According to r²SCAN, TiMn<sub>3</sub>N<sub>3</sub> (P4/nmm) has a volume per atom of 10.3 A^3/atom.
At the r²SCAN+U level, Li<sub>2</sub>Zn<sub>6</sub>MnFeO<sub>14</sub>C<sub>2</sub> (P1) shows a calculated E<sub>g</sub>^dir of 1.36 eV.
According to r²SCAN, a (110)-oriented surface of Ni<sub>2</sub>Cr<sub>3</sub>C (P4<sub>1</sub>32) has a surface formation energy of 2.42 J/m².
At the r²SCAN+rVV10 level, HgInBiTe (Cmmm) shows a magnetization M of 0.00 μB per atom.
According to r²SCAN+rVV10, BeAu<sub>5</sub>VSb<sub>3</sub> (P4/mmm) has an E<sub>form</sub> of 0.14 eV/atom.
According to r²SCAN+U+rVV10, Co<sub>5</sub>TeO<sub>7</sub> (P2<sub>1</sub>) has a maximum local magnetic moment of 2.45 μB, a magnetic polarization J of 0.00 T and an energy change from FM to the most stable non-FM ordering of -80 meV per magnetic atom.
According to r²SCAN+rVV10, VCu<sub>3</sub>S<sub>3</sub> (P1) has a volume per atom of 15.8 A^3/atom.
At the r²SCAN+U level, ScFeCaO<sub>4</sub> (Pnma) shows a calculated E<sub>g</sub>^dir of 3.22 eV.